Simulation summary

compound; symmetry; system; theory; remark; result
gaseous TaMeCl⁻; -; triplet, anion of: chloro(methyl)tantalum; r2SCAN-D4//ωB97X-D3(BJ); "the singlet is spin-contaminated, so the true gap is probably about twice this; a ground state's spin is unsure"; singlet–triplet splitting ΔEST (singlet minus triplet, no ZPE) -0.05 eV
Mo₂N; #141; randomly placed N vacancies, 6.2 defects per 100 lattice sites, i.e. 19% of the N sublattice; DFT-PBEsol; "the perfect host distorts too; even the perfect host changes shape in PBEsol, so it may not keep this structure"; "RMS atomic displacement from lattice sites 0.08 angstrom; largest principal strain against the perfect crystal at equal volume (in any cell, uncertain by up to 2 points) 2.1 %"
amorphous In-Ga-Zn oxide (In:Ga:Zn = 2:2:1); -; "O atom (bonded to 1 In and 2 Ga; 2.51 Å from the defect) at interstitial H (charge -1; as H on metal; nearest metals In at 1.8 Å, Ga at 2.7 Å, In at 2.9 Å, Ga at 3.3 Å and Ga at 3.7 Å)"; DFT-r2SCAN; "such values missed their lab check; a learned potential made the glass; usually not the lowest form at this charge; includes a lasting rearrangement of the glass"; "¹⁷O quadrupolar coupling constant C_Q 5.12 MHz; EFG asymmetry parameter η 0.04"
InGaZnO₄; #10; interstitial H atom adjacent to an In vacancy defect (Hᵢ–v_In), Ga and Zn in ordered rows, defect charge -1, total spin 1/2, In site: mean In–O 2.19 Å (×6), approximate point group Cs; DD-PBE0 on HSE06 geometries; -; "total net spin on gallium atoms 0.00 electrons; total net spin on hydrogen atoms 0.00 electrons; total net spin on indium atoms -0.01 electrons; total net spin on oxygen atoms 1.00 electrons; total net spin on zinc atoms 0.01 electrons"
free-standing ZrO₂ slab (parent phase: antipolar orthorhombic Pbca, orientation: (100), cation layers: 6); -; hkl in the 10.1 × 5.3 × 5.1 Å cell setting, 1 HF/27 Å² adsorbed on each face; one-shot HSE06 on r2SCAN+rVV10 orbitals and geometries; "this method missed its lab check; sensitive to the arrangement of H; the k-mesh can miss a band edge"; average bulk-referenced IP of the two surfaces 9.07 eV
amorphous phase of In-Ga-Zn-O with 1:1:2 cation stoichiometry; -; In atom (bonded to 5 O at 2.08 to 2.21 Å), quenched sample no. 2, free of defects; DFT-r2SCAN; "such values missed their lab check, which had only other elements; a learned potential made the glass"; "C_Q(¹¹⁵In) -108 MHz; EFG asymmetry parameter η 0.87"
w-AlN; -; interstitial Ag (Agᵢ) diffusion, path: the lowest for long-range travel within one plane, charge +1; DFT-r2SCAN; not checked against measurements; "lowest eigenvalue of the saddle-point elastic dipole tensor relative to the orientation-averaged ground state (positive for lattice expansion) 1.5 eV; middle eigenvalue of ΔP = P_saddle − ⟨P_ground state⟩, with ⟨ ⟩ the average over orientations (positive for lattice expansion) 3.4 eV; largest principal value of the saddle-point elastic dipole tensor relative to the orientationally averaged ground-state dipole tensor (positive for lattice expansion) 4.9 eV"
Σ83 (119)[1-10] symmetric tilt grain boundary in rock-salt TiC; -; -; DFT-r2SCAN; "not checked against measurements; a lower structure may exist"; "grain boundary formation energy 2.051 J m-2; ΔV/A 0.50 angstrom"
reaction PhEt* + O* → cyclo[C(CHCH3)CHCHCHCHCH]* + OH* on Mo(111); -; PhEt: ethylbenzene; optB88-vdW//rev-vdW-DF2; the same calculation in rev-vdW-DF2 missed its lab check; Ea relative to separately adsorbed reactants 0.74 eV
OSG network (SiCOH) of composition Si₂₂C₂₂O₃₃H₆₆ with as many CH3 groups as silicon atoms; -; reaction Si-CH3 + H2O → Si-OH + CH4 of one molecule with one Si-CH3 bond, at a typical Si–C linkage of 1.84 Å, target Si bonded to 3 O and 1 C, leaving C to 3 H and 1 Si, with Si–C–X angles of 111°, 111° and 111°; PBE0-D3(BJ) on r2SCAN+rVV10 geometries; the glass is a bond-switching model; "computed electronic gap of the cell at k = 0 before the gas molecule enters 7.60 eV; computed Eg(Γ) of the cell in the reactant complex 7.62 eV; computed electronic gap of the cell at k = 0 in the transition state (TS) 7.01 eV; computed Γ-point band gap of the product supercell 7.54 eV"
free-standing defect-free H-phase MoS₂ monolayer with one Na adatom, at 4% biaxial tensile strain; -; -; r2SCAN+rVV10; not checked against measurements; ΔE‡ for passage through the sheet, relative to the landing site 5.62 eV
amorphous phase of In-Ga-Zn-O with 1:4:1 cation stoichiometry; -; "Ga atom (neighbours O at 1.79, 1.83, 1.88 and 1.90 Å; nearest metal Ga at 2.91 Å; 2.97 Å from the defect) at interstitial H (charge +1; as a hydroxyl; nearest metals Ga at 2.4 Å, Ga at 2.6 Å, In at 2.6 Å, Ga at 2.8 Å and Ga at 2.9 Å)"; LAK ΔSCF on r2SCAN geometries; "not checked against measurements; a learned potential made the glass; includes a lasting rearrangement of the glass; without the cell's charged background, about 0.2 eV higher per unit of positive charge"; Ga 2p binding energy relative to the average for gallium in the defect-free film 0.44 eV
heavily doped InGaZnO₄ (R3m) in which 1.4×10²¹ antimony atoms per cm³ replace 11.1% of the zinc atoms; -; gallium and zinc occupying different crystal layers, neutral dopant superlattice, r2SCAN cell parameters of the undoped host, SOC excluded; DFT-r2SCAN; not checked against measurements; "zone-folding-corrected Fermi velocity ratio vF(doped)/vF(undoped band) 0.90; spectral weight retained by the unfolded band at EF 80 %; projection of the band onto Sb atoms at the Fermi surface 3.9 %; band weight on replaced host atom (undoped, at FS) 0.8 %"
zinc-blende ZnTe; -; interstitial C atom (Cᵢ), using elemental reference phases for the atomic chemical potentials; r2SCAN+rVV10 with HSE06 band edges; "a lower state may be missing; not checked against measurements"; "formation energy (EF = Eg/2) 5.33 eV; ground-state defect charge for EF − EV = Eg/2 0.00 e"
complexation reaction [WOF₄(H₂O)] + HF ⇌ [WF₅(OH)] + H₂O in aqueous medium; -; -; ωB97M-V/C-PCM//B3LYP-D4 with no outer waters; not checked against measurements, and ωB97M-V/SMD's mean absolute error on binding constants is 8.1 log units; logarithm of the equilibrium constant (log_10 K) at 25 °C -9.5
Br-covered Nb(110) (3.3 Br atoms per nm² on the terrace); -; etch step *NbBr2 + *Br → NbBr3(g) (the Nb is an adatom, and takes Br from the terrace), 1.23 nm^2 surface supercell; r2SCAN+rVV10; "not checked against measurements; the open-shell product is less sure"; "reaction energy with the separated products as the final state 5.91 eV; desorption energy of the volatile product 5.70 eV"